DFT results

Within SevenNet-0 (machine-learned potential), neutral silicon on the germanium site in ordered Ge0.25Si0.75O2 in No. 10 (48-atom cell, from the pure elements) is found to have a defect formation enthalpy ΔHf of -3.13 eV.

the (1 0 0) ordered W0.5Mo0.5GeSi surface in No. 65 (9.3 Å film) was studied in PBE, where its E_surf equals 1.86 J/m2.

Within PBE+D3(BJ), VHfTaSe6 in No. 146 is found to have a volume per atom of 21.6 Å³/atom.

the (1 1 0) IrCo2Ag surface in No. 47 (4.3 Å film) was studied in SevenNet-l3i5 (machine-learned potential) (remark: doubtful), where its E_surf equals 1.83 J/m2.

Within PBE, FeNiB2 in No. 38 is found to have a net magnetic moment μ of 0.19 μB per atom.

A boron-for-silicon substitution in cristobalite SiO2 in No. 92 (12.5% B) was studied in LDA, where its net spin magnetic moment per cell equals 1 μB and its maximum spin magnetic moment on a single atom equals 0.187 μB.

the (0 1 0) ordered CaGeSe1.5Te1.5 surface in No. 8 (4.8 Å film) was studied in PBEsol, where its VBM depth below vacuum equals 4.98 eV.

the (11-20) α-LiGaO2 surface (8.7 Å film) was studied in PBE (remark: doubtful: it includes the strain energy of another functional's geometry), where its E_surf equals 1.49 J/m2.

ordered Cd0.25Hg0.5Zn0.25Te in No. 82 was studied in LDA, where its calculated occupied-unoccupied gap equals 0.000 eV.

A 2D sheet of ScInSb4Se8Br2 was studied in r2SCAN, where its VBM depth below vacuum equals 5.63 eV.

Within PBE, the (1 1 0) B19 Mg0.5Cd0.5 surface (4.1 Å film) is found to have an E_surf of 0.66 J/m2.

ordered Zr0.5Ti0.5Si in No. 11 was studied in PBE, where its formation energy per atom equals -0.83 eV per atom.

Within PET-OMat-S (machine-learned potential), the (1 1 1) LiGa3 surface in No. 221 (9.3 Å film) is found to have an E_surf of 0.46 J/m2.

N substituting for C in NbWAlC in P-6m2 (1 in 8) was studied in PET-OMat-S (machine-learned potential), where its substitution energy E_sub equals -0.16 eV.

The (100) surface of ThNi2P2 in P4/nmm (10.2 Å film) was studied in PBEsol, where its mean density of states in a window of roughly ±0.2 eV centred on EF equals 0.533 states/eV per atom.

the (1 0 0) RbAuI3 surface in No. 12 (11.7 Å film) was studied in MACE-MPA-0 (machine-learned potential), where its E_surf equals 0.09 J/m2.